* [TeO₂(C₆H₄O₂)(OH)₂]2- (solvent: water), octahedral, singlet, ligand bound by 2 phenolic O; ligand, in any protonation state: catecholate: B3LYP-D4/C-PCM with 12 explicit outer waters mean bond length from Te to the ligand's phenolic O 2.072 Å, mean bond length from Te to oxo 1.880 Å, mean bond length from Te to hydroxide 2.010 Å, number of hydrogen bonds donated to the outer waters 2, number of hydrogen bonds accepted from the outer waters 8